DFT results

| formula | symmetry | functional | result |
|---|---|---|---|
| CsLiHg2Cl6 | R-3, No. 148 | r²SCAN+rVV10 | electrons per atom (filled shells, Cs 5p) 6.0; band centre from the valence band top (filled shells, Cs 5p) -6.43 eV; electrons per atom (filled shells, Hg 5d) 10; band centre from the valence band top (filled shells, Hg 5d) -5.02 eV; electrons per atom (filled shells, Cl 3p) 5.6; band centre from the valence band top (filled shells, Cl 3p) -1.50 eV |
| LiRhGeO4 | Imma | DFT-r2SCAN | electrons per atom (filled shells, O 2p) 5.0; band centre from the valence band top (filled shells, O 2p) -4.24 eV |
| Ba2Cu2SeSF2 | P4mm | DFT-r2SCAN | electrons per atom (filled shells, Ba 5p) 5.9; band centre from the valence band top (filled shells, Ba 5p) -12.99 eV; electrons per atom (filled shells, Cu 3d) 9.8; band centre from the valence band top (filled shells, Cu 3d) -1.90 eV; electrons per atom (filled shells, Se 4p) 5.1; band centre from the valence band top (filled shells, Se 4p) -3.27 eV |
| C12H14Cl2I4N2Pb | P21/c, No. 14 | r²SCAN+rVV10 | electrons per atom (filled shells, Pb 6p) 1.6; band centre from the valence band top (filled shells, Pb 6p) -3.22 eV; electrons per atom (filled shells, C 2p) 2.8; band centre from the valence band top (filled shells, C 2p) -5.43 eV; electrons per atom (filled shells, I 5p) 5.5; band centre from the valence band top (filled shells, I 5p) -1.31 eV |
| Cu3Ag2Zn4 | C2/m, No. 12 | DFT-r2SCAN | electrons per atom (filled shells, Cu 3d) 9.8; band centre from the Fermi level (filled shells, Cu 3d) -3.13 eV; electrons per atom (filled shells, Ag 4d) 9.8; band centre from the Fermi level (filled shells, Ag 4d) -5.64 eV; electrons per atom (filled shells, Zn 3d) 10; band centre from the Fermi level (filled shells, Zn 3d) -7.82 eV |
| YPd4Ga6 | P-6m2, No. 187 | DFT-r2SCAN | electrons per atom (filled shells, Y 4d) 1.9; band centre from the Fermi level (filled shells, Y 4d) -2.52 eV; electrons per atom (filled shells, Pd 4d) 9.3; band centre from the Fermi level (filled shells, Pd 4d) -3.79 eV; electrons per atom (filled shells, Ga 4s) 1.1; band centre from the Fermi level (filled shells, Ga 4s) -6.65 eV |
| C10H9N3 | P-1, No. 2 | r²SCAN+rVV10 | electrons per atom (filled shells, C 2p) 2.7; band centre from the valence band top (filled shells, C 2p) -5.59 eV; electrons per atom (filled shells, H 1s) 0.7; band centre from the valence band top (filled shells, H 1s) -5.95 eV; electrons per atom (filled shells, N 2p) 3.4; band centre from the valence band top (filled shells, N 2p) -4.10 eV |
| Mg8CuZn4 | I4/m, No. 87 | DFT-r2SCAN | electrons per atom (filled shells, Cu 3d) 9.8; band centre from the Fermi level (filled shells, Cu 3d) -3.49 eV; electrons per atom (filled shells, Zn 3d) 10; band centre from the Fermi level (filled shells, Zn 3d) -7.80 eV |